Computed values

At the r2SCAN+rVV10 level, the band of the symmetric N-H stretch of hydrogen-bonded NH2 bonded to Al (one mode per cell) at the reacting site after the step N-H* + Hf(NMe2)4 → N-Hf(NMe2)3* + HNMe2 on (NH2 + H)/AlN(10-10) at full coverage (one NH2 atop each surface Al, one H atop each surface N) (supercell cross-section 0.9 nm²) (remark: not checked against measurements; noisy force constants; the product may have lower forms) shows an infrared intensity (per cell, field normal to the surface) of 2.2 km/mol.
According to rev-vdW-DF2, the band of the N-H stretch of weakly hydrogen-bonded NH bonded to two Si (2 modes per cell) at the reacting site before the step N-H* + Si(nPr)Cl3 → N-Si(nPr)Cl2* + HCl on (0001) face of beta-Si3N4 carrying 6.0 NH2 sites and 6.0 NH sites per nm² (supercell cross-section 1.5 nm²) (remark: not checked against measurements) has an infrared intensity (per cell, field normal to the surface) of 25 km/mol.
According to r2SCAN+rVV10, the band of the antisymmetric stretch of H bonded to Ge and Si (one mode per cell) at the reacting site after the step Cl* + H* → HCl(g) (with both atoms from the first of two neighbouring top atoms that aren't dimerised (SiH-Cl and GeH-H); each site atom also has an outer H) on Si(001)-(2×1):H surface (termination intact outside the sites involved) (supercell cross-section 2.4 nm²) (remark: not checked against measurements; this method's intensities are noisy on Si and Ge, and weak ones by twofold or more; the product may have lower forms) has an infrared intensity (per cell, field normal to the surface) of 7.4 km/mol.
According to GGA-PBEsol, the band of the bend of OH bonded to two Al and Hf (the 3rd highest in wavenumber of 3 such; 2 modes per cell) at the reacting site after the step O-H* + Hf(OMe)4 → O-Hf(OMe)3* + MeOH on hydroxylated α-Al2O3(0001) (15.3 bridging OH/nm²) (supercell cross-section 1.4 nm²) (remark: not checked against measurements; the product may have lower forms; less sure, as it couples to atoms that were held) has an infrared intensity (per cell, field normal to the surface) of 8.4 km/mol.